Computed values

Q: What does r2SCAN-D4//ωB97X-D3(BJ) give for the gas-phase reaction Si(CH3)3(OCH3) + HOSiH2OSiH2OH → Si(CH3)3(OSiH2OSiH2OH) + CH3OH (second reactant: a molecular model of a pair of neighbouring silanols; surface modeled: silica) (remark: not checked against measurements; a proton relay through the neighboring OH wasn't searched, and can be far lower)?
A: The enthalpy of the singlet transition state relative to the separated reactants at 298 K is 85.1 kJ/mol.

Q: What does rev-vdW-DF2//r2SCAN+rVV10 give for the reaction O(surface) + F2(g) → 2 F(surface) + 1/2 O2(g) on initially clean a-InGaZnO4 after O → 2 F exchange at 0.9 O sites per nm² (1.16 nm² slab cell) (remark: not checked against measurements; one patch of a glass that a learned potential made)?
A: The mean differential reaction energy over the range from zero to this coverage is -4.74 eV.

Task: estimate the DD-PBE0 on HSE06 geometries result for the H–Ga complex (H_i–Ga_Si) in low quartz (SiO2) (charge -1, spin 1/2, about C1 symmetry, nucleus: O with 1 Si at 1.58 Å and 1 Ga at 1.84 Å, 1.84 Å from the atom with the most spin) (remark: this charge is never the stable one).
Answer: isotropic ¹⁷O HFCC -63.2 MHz, oxygen-17 anisotropic hyperfine constant b, defined by A∥ = a + 2b -12.7 MHz, ¹⁷O C_Q -3.61 MHz and ∫(ρ↑ − ρ↓) dV over the atom's Voronoi cell 0.077 electrons

Task: estimate the rev-vdW-DF2 result for RhF3 adsorbed on RhAl(110) exposing both Al and Rh atoms (remark: this method missed its lab check on binding energies; some starts fell apart, so it may be short-lived).
Answer: adsorption Gibbs free energy ΔG_ads(T, p) at T = 200 °C and p = 10 Pa, harmonic approximation -3.56 eV, adsorption Gibbs free energy ΔG_ads(T, p) at T = 300 °C and p = 10 Pa, harmonic approximation -3.27 eV and adsorption Gibbs free energy ΔG_ads(T, p) at T = 400 °C and p = 10 Pa, harmonic approximation -2.99 eV

Task: estimate the GGA-PBEsol result for the polar Pca2₁ phase of HfO2 with 12.5 cat.% Gd and compensating vacancies on 3.12% of O sites (coherently strained (001) film, -2% biaxial, disorder represented by one Hf28Gd4O62 quasirandom cell, single ferroelectric domain, 1-axis long, 3-axis parallel to the fluorite-referenced polarization) (remark: not checked against measurements).
Answer: piezoelectric stress constant e31 0.00 C m⁻², piezoelectric stress constant e32 -1.19 C m⁻², piezoelectric stress constant e15 0.33 C m⁻² and piezoelectric stress constant e24 0.84 C m⁻²

Q: What does RPBE ΔSCF on r2SCAN+rVV10 geometries give for a C atom (in C6H18HfN3; bonded to 3 H and N; C-N 1.44 Å) of the adsorbed product of the step Hf(NMe2)4 → Hf(NMe2)3* + NMe2* on uncovered (0001) face of ruthenium (adsorption density 0.99 nm⁻²) (remark: its lab check passed, but had no case like this; the product may have lower forms; the hole is probably overscreened in this small cell; a charge-transfer final state, so the main line may lie higher)?
A: The carbon 1s electron binding energy below the Fermi level after calibration against a single experimental peak is 285.69 eV.

Q: What does r2SCAN+rVV10 give for NH3 adsorbed on a bare amorphous HfO2 slab (coverage 0.84 × 10¹⁴ cm⁻², molecular state) (remark: one small patch, and a learned potential made the glass)?
A: The net Bader charge of the adsorbate is 0.09 e and the vacuum level shift ΔE_vac due to adsorption is -0.63 eV.

Q: What does rev-vdW-DF2//r2SCAN+rVV10 give for RuCp2 adsorbed on Si(100)-(2×1), with one OH and one H on each dimer, and every OH on the same side of the row (coverage 0.85 × 10¹⁴ cm⁻², molecular state) (remark: not checked against measurements)?
A: The E_ad (negative values indicate attraction to the surface) is -0.76 eV.

Task: estimate the r2SCAN+rVV10 result for a free-standing ZrO2 slab (parent phase: monoclinic P21/c, orientation: (101), cation layers: 7) (unpassivated) (remark: not checked against measurements).
Answer: average cation Bader charge in cation layer 1 from the surface (averaged over both surfaces) 2.57 e, average cation Bader charge in cation layer 2 from the surface (averaged over both surfaces) 2.66 e, average cation Bader charge in cation layer 3 from the surface (averaged over both surfaces) 2.67 e and average cation Bader charge in cation layer 4 from the surface (averaged over both surfaces) 2.67 e

Task: estimate the r2SCAN+rVV10 result for a 2-atom Rh cluster on TiN(111) capped by 1 ML NH occupying the N sites of the following layer (lowest in energy among the flat-lying isomers) (remark: an idealized termination; the flat form isn't level).
Answer: minimum Rh–Rh distance within the cluster 2.47 Å, min. distance to a surface nitrogen atom 1.97 Å, total Bader charge of the cluster 0.21 e, cluster net spin magnetic moment from Hirshfeld analysis 0.0 Bohr magnetons and cluster–substrate binding energy excluding the relaxation of the detached cluster (positive = bound) 2.62 eV

Task: estimate the GGA-PBEsol result for tetragonal SrNb4O6 [No. 123] (at the r2SCAN equilibrium geometry).
Answer: ⟨v_F⟩ 4.98 ×10⁵ m/s

Q: What does r2SCAN+rVV10 in VASP give for HCOOH adsorbed on bare Mo(110) (coverage 0.89 per nm², intact) (remark: this method missed its lab check)?
A: The E_ad (negative values indicate attraction to the surface) is -1.95 eV.

Task: estimate the r2SCAN + T-matrix and Boltzmann transport result for Al replacing Ga (AlGa) in wurtzite GaN [No. 186] (neutral charge state, defect density 1×10²⁰ cm⁻³) (remark: this method missed its lab check).
Answer: mean inverse phonon lifetime at 1 THz from defect-induced force-constant changes alone 0.00096 ns⁻¹, mean inverse phonon lifetime at 1.5 THz from defect-induced force-constant changes alone 0.0049 ns⁻¹, mean inverse phonon lifetime at 2 THz from defect-induced force-constant changes alone 0.016 ns⁻¹, mean inverse phonon lifetime at 3 THz from defect-induced force-constant changes alone 0.11 ns⁻¹, mean inverse phonon lifetime at 4 THz from defect-induced force-constant changes alone 0.79 ns⁻¹ and mean inverse phonon lifetime at 6 THz from defect-induced force-constant changes alone 6.2 ns⁻¹

Q: What does r2SCAN-D4//ωB97X-D3(BJ) give for the gas-phase ion-pair formation e⁻ + MoCp(allyl) → MoCp⁺ + allyl⁻ + e⁻ (remark: not checked against measurements; a ground state's spin is unsure)?
A: The thermochemical threshold at 0 K is 9.02 eV.